Q: What does r²SCAN give for interstitial Br diffusion in ZnTe (+1 charge state) (remark: The final single points moved r2SCAN's barrier by -0.15 eV, so it depends on the k-points, or on which electronic state a run finds)?
A: The migration barrier in all three dimensions is 0.55 eV.

Q: What does HSE06 give for Ga migration by the vacancy mechanism in Ga2O3 (β-phase, charge -3) (remark: In 90 sites r2SCAN's value is 1.57 eV, so it may not be converged with the cell's size; r2SCAN's value in the smaller cell, where this and the later corrections are taken, differs from the larger cell's by 0.43 eV; not checked against measurements)?
A: The activation energy for one nearest-neighbor hop (3.04 Å) is 1.13 eV.

Task: estimate the r2SCAN on a learned potential's paths result for O vacancy (Va_{O}) diffusion in cubic LaAlO₃ (ion charge: -2, path: the easiest).
Answer: diffusion energy barrier 0.66 eV

Task: estimate the RPA+ on HSE06's orbitals result for Ta migration by the interstitial mechanism in ZnSe (zinc-blende, charge +2, unpaired electrons: 3) (remark: If the spin changes on the way, to 1 unpaired electrons, the barrier in r2SCAN could be as low as 1.30 eV; this method missed its lab check).
Answer: migration energy for three-dimensional diffusion 1.81 eV